Calculated properties

formula & space group & system & functional & remark & result \\
\hline
RbNa2NiO2 & I4/mmm & (100) surface, 6.9 Å film & HISS & doubtful: this k-mesh is coarse for a metal & ionization potential 3.66 eV \\
RuPt$_2$ (001) & I4/mmm, no. 139 & 11.7 Å thin film & HSE06 hybrid DFT & doubtful: it includes the strain energy of another functional's geometry & E$_{surf}$ 1.85 J/m^2 \\
(10-10) trigonal BaRuV2O8 surface & P-3m1 & 14.3 Å film & r2SCAN meta-GGA & - & theoretical energy band gap 0.00 eV \\
SnSTe & R3m & Pb substituting for Sn (3-fold site), 1 in 8 & SCAN & - & average DOS within approximately ±0.4 eV of the Fermi level 0.293 states/eV per atom \\
Cs$_3$BAs$_2$ (110) & C2/c, no. 15 & 20.2 Å thin film & r2SCAN meta-GGA & - & ionization potential 2.57 eV \\
TiFeP & Pnma & (001) surface, 6.7 Å film & DFT (PBEsol) & - & theoretical energy band gap 0.00 eV \\
MnFe$_2$ (001) & Fmmm, no. 69 & 6.0 Å thin film & DFT (PBEsol) & - & WF 5.00 eV \\
BaSr2O3 & Immm & (100) surface, 9.2 Å film & HSE06 hybrid DFT & - & average nearest-neighbour interatomic distance 2.471 Å; slab thickness between the outermost nuclei 7.487 Å; minimum atomic pair distance r$_{min}$ 2.376 Å \\
Y$_3$Rh$_2$In (110) & P4/mmm, no. 123 & 9.5 Å thin film & DFT-LDA & - & theoretical energy band gap 0.00 eV \\
IrSbP (001) & P2$_1$/c, no. 14 & 8.6 Å thin film & TASK & - & WF 4.55 eV \\
Sr$_3$ZnN & Pm-3m, no. 221 & - & r2SCAN meta-GGA & - & unit-cell edge length a 5.234 Å \\
RaCd$_2$P$_2$ (11-20) & P-3m1, no. 164 & 8.8 Å thin film & HSE06 hybrid DFT & - & ionization potential 4.05 eV \\